Simulation summary

formula, case, functional, spin density integrated over the atom's Voronoi cell [electrons], d-projected spin magnetization within the atom's PAW sphere [electrons]
beta-silicon nitride, "silicon–nitrogen divacancy, charge 0, spin 1/2, on the N site with 3 Si at a mean 1.73 Å, about Cs symmetry, nucleus: Si with 4 N at 1.62 to 1.78 Å, 3.39 Å from the atom with the most spin, mean of 2 alike", DFT-HSE06, 0.000, 0.001